Simulation summary

MgAg7Zn2Sb2 (Cmmm) | r²SCAN | unscreened Drude ħω_p 5.18 eV | smallest eigenvalue of the unscreened plasma frequency tensor 4.77 eV | lowest volume plasmon energy Ep 10.49 eV | plasmonic quality factor −ε1/ε2 at 633 nm 0.45 | solar-weighted absorptance of an optically thick sample 31 % | daylight transmittance of a 10 nm film 21 %
AgGa (R-3m) | r²SCAN | unscreened Drude ħω_p 8.21 eV | smallest eigenvalue of the unscreened plasma frequency tensor 7.67 eV | lowest volume plasmon energy Ep 10.77 eV | plasmonic quality factor −ε1/ε2 at 633 nm 1.3 | solar-weighted absorptance of an optically thick sample 18 % | daylight transmittance of a 10 nm film 18 %
CsMg4Mn6O15 (Im-3m) | r2SCAN+U | unscreened Drude ħω_p 2.36 eV | lowest volume plasmon energy Ep 1.32 eV | optical transparency window width ΔE above the plasmon 0.00 eV | solar-weighted absorptance of an optically thick sample 76 % | daylight transmittance of a 10 nm film 89 % | mean ε2 over 800–2500 nm (interband only, no Drude term) 4.0
Zr5Si2As2 (Cmce) | r²SCAN | unscreened Drude ħω_p 2.15 eV | smallest eigenvalue of the unscreened plasma frequency tensor 1.72 eV | lowest volume plasmon energy Ep 18.19 eV | solar-weighted absorptance of an optically thick sample 47 % | daylight transmittance of a 10 nm film 32 % | bandwidth of hyperbolic dispersion 0.00 eV